Calculated properties

According to r²SCAN molecular dynamics, the recoil ejection of SiHCl from the surface of (2×1)-reconstructed Si(100) surface with one H per dimer atom, to which 2.5 HCl per nm² are then added (7.115 eV center-of-mass recoil of SiHCl along the outward normal, with its Si atom 3.12 Å below the highest atom and 2 Si-Si bonds to the substrate, cell area 1.18 nm², T = 0 K, one trajectory) has a net rise of the SiHCl over the first 12.81 fs of 0.570 angstrom, a net rise of the SiHCl over the first 25.02 fs of 1.06 angstrom, a net rise of the SiHCl over the first 40.3 fs of 1.55 angstrom, a net rise of the SiHCl over the first 60.1 fs of 2.00 angstrom, a net rise of the SiHCl over the first 97.5 fs of 2.51 angstrom and a net rise of the SiHCl over the first 143.7 fs of 3.01 angstrom.